Simulation summary

According to DD-PBE0 on HSE06 geometries, In on Sn's site next to Sb on Sn's site in rutile SnO2 [P42/mnm] (charge +1, spin 1/2, about Cs symmetry, nucleus: Sn with 6 O at 2.07 to 2.08 Å, 3.7 Å from the atom with the most spin) (remark: the isotropic part lacks core polarization) has an isotropic ¹¹⁹Sn hyperfine coupling constant A_iso of 12.0 MHz and an axial component b of the tin-119 hyperfine tensor (A∥ = A_iso + 2b) of -0.45 MHz. According to DD-PBE0 on HSE06 geometries, Au on Si's site next to Sn on Si's site in diamond cubic Si [Fd-3m] (charge 0, spin 1/2, about Cs symmetry, nucleus: Sn with 3 Si at 2.54 to 2.55 Å and 1 Au at 2.67 Å, part of the defect, 3.83 Å from the atom with the most spin) (remark: the isotropic part lacks core polarization) has an isotropic ¹¹⁹Sn hyperfine coupling constant A_iso of 53.8 MHz and an axial component b of the tin-119 hyperfine tensor (A∥ = A_iso + 2b) of 9.27 MHz.